Computed values

compound; space group; functional; remark; formation enthalpy [eV per atom]; observed
Ga2RhSr6; No. 189; DFT-HSE06; doubtful: it includes the strain energy of another functional's geometry; -0.25; -
Fe4Co5Al3; Imm2; PET-OMat-S (machine-learned potential); -; -0.34; -
Al2WZn; No. 119; DFT-HSE06; doubtful: it includes the strain energy of another functional's geometry; -0.12; -
1T-PtSe2; P-3m1; DFT (LDA); -; -0.42; -
Rh4Cu; I4/m; rev-vdW-DF2; doubtful: it includes the strain energy of another functional's geometry; 0.04; -
HfInIr2; No. 139; DFT-HSE06; doubtful: it includes the strain energy of another functional's geometry; -0.84; -
CsF6LiZr; No. 149; BEEF-vdW; doubtful: it includes the strain energy of another functional's geometry; -3.55; -
cubic PdS2; -; DFT-r2SCAN; -; -0.29; PdS2 (Pbca): formation enthalpy -81.2 kJ/mol (298 K)
ordered Al0.625Ga0.375P0.5As0.5; No. 1; DFT-PBEsol; -; -0.20; -
BrClCs2F12; No. 148; DFT-PBEsol; -; -1.44; -
PdNiCuIn2; P3m1; MACE-MPA-0 (machine-learned potential); -; -0.22; -
3R-CaGe2; -; DFT (LDA); doubtful: it includes the strain energy of another functional's geometry; -0.55; -
Rb2KNaPb4Sb4; Cm; DFT (LDA); doubtful: it includes the strain energy of another functional's geometry; -0.30; -
Ge2Y3; No. 127; DFT-r2SCAN; -; -0.91; -
FeSbV; No. 194; MACE-MPA-0 (machine-learned potential); -; 0.08; -
Al6CuRh5; No. 71; vdW-DF3-opt1; doubtful: it includes the strain energy of another functional's geometry; -0.92; -